Computed values

Within PBEsol, rhombohedral In4BiSb3O8 [R-3m] is found to have a highest zone-center phonon frequency of the computed cell of 514.3 cm^-1. tetragonal W5RuIr4 [P4/mmm] was studied in optB88-vdW, where its calculated band gap equals 0.00 eV. Cu3Pt2Ag4 [Fmm2] was studied in MACE-MPA-0 (machine-learned potential), where its VRH shear modulus G equals 36.60 GPa, its VRH-averaged elastic modulus E equals 99.25 GPa, its highest zone-center phonon frequency of the computed cell equals 172.2 cm^-1, its mixing energy relative to Pt5Ag4 and Cu5Ag4 in the I4/mmm structure equals -48.41 meV/atom, its Poisson's ratio (Hill) equals 0.356 and its longitudinal sound speed in the polycrystalline material equals 3.692 km/s. monoclinic FePtMn3Ni3 [Pm] was studied in PBEsol, where its volume per atom equals 11.8 Å³ per atom. V5W4 [I4/mmm] was studied in r2SCAN, where its lattice parameter a equals 9.182 Å and its c-axis lattice parameter equals 9.217 Å. D022 WNi3 was studied in MEAM (force field), where its wavenumber of the lowest-lying optical phonon at the Brillouin zone centre (negative if imaginary) equals 182.3 cm^-1. A neutral tellurium-on-bismuth antisite defect (8-fold site) in monoclinic BiTeO4 [Cc] (24-atom cell, from the pure elements) was studied in LDA (remark: doubtful: it includes the strain energy of another functional's geometry), where its energy of formation equals 2.30 eV. the hexagonal ZrTaAlC (10-10) surface [P6_3mc] (13.7 Å film) was studied in r²SCAN+SOC (remark: doubtful: it includes the strain energy of another functional's geometry), where its surface formation energy equals 2.75 J/m^2.